Simulation summary

formula & space group & system & method & remark & result \\
\hline
Au$_5$LaS$_4$ & P$\bar{1}$, #2 & - & PET-MAD-S 1.6 (machine-learned potential) & - & G$_{VRH}$ 10.57 GPa; E$_{Hill}$ 28.32 GPa; Poisson's ratio (Voigt–Reuss–Hill average) 0.339; v$_L$ (polycrystal) 2.226 km s⁻¹; polycrystalline transverse sound velocity 1.098 km s⁻¹; elastic Debye temperature θ$_D$ 127.8 K \\
ordered GaP$_{0.5}$As$_{0.5}$ & P4/mmm, #123 & - & r2SCAN & - & average volume per atom 18 Å3/atom \\
C$_{12}$H$_{12}$As$_2$S$_2$ & P$\bar{1}$, #2 & at 3 GPa & r2SCAN+D3(BJ) & - & average volume per atom 10 Å3/atom \\
Pb2ZnSSe2 & Cmc21 & - & GW (G0W0@r2SCAN) & - & calculated lowest direct bandgap 2.153 eV \\
Ru$_2$NiAl$_3$ & P4/mmm, #123 & - & PBEsol & - & R at 589 nm 45.17 %; refractive index n (λ = 589 nm) 2.404; 589 nm extinction coefficient 2.439; refractive index n (λ = 193 nm) 2.461; 193 nm extinction coefficient 1.597 \\
Y5Ti3N8 & R-3m & -0.8% uniaxial strain along [1-100] & AM05 & - & DOS within ~0.4 eV of E$_F$ 0.279 states/eV per atom \\
Fe$_5$Ni$_6$Al & Immm, #71 & +1.5% uniaxial strain along [001], other dimensions held & r2SCAN & - & DOS within ~0.4 eV of E$_F$ 0.594 states/eV per atom; spin polarisation near the Fermi level -49.58 %; largest local magnetic moment (spin contribution) 2.968 μB \\
Cs$_2$InCrBr$_6$ & Fm$\bar{3}$m, #225 & - & r2SCAN+rVV10 & not the ground state; doubtful: it includes the strain energy of another functional's geometry & formation energy per atom -1.6 eV per atom \\
Cl$_3$RbSr & P4/mbm, No. 127 & - & PBEsol & - & average volume per atom 33 Å3/atom \\
Ba$_2$FePtN & P4/mmm, #123 & at 4 GPa & LDA & doubtful: differences from other cells or methods may come from unequal k-meshes, smearings or other settings & largest local magnetic moment (spin contribution) 2.253 μB \\
In$_2$GeS & Pmn2$_1$, #31 & at 3 GPa & r2SCAN & - & unit-cell edge length a 4.360 angstrom; unit-cell parameter b 8.451 angstrom; unit cell dimension c 5.734 angstrom; density 5.256 g cm⁻³; average nearest-neighbor distance 2.558 angstrom; min. S–1NN distance 2.583 angstrom \\
Ir$_4$Mn & C2/m, #12 & at 4 GPa & r2SCAN & - & average volume per atom 14 Å3/atom \\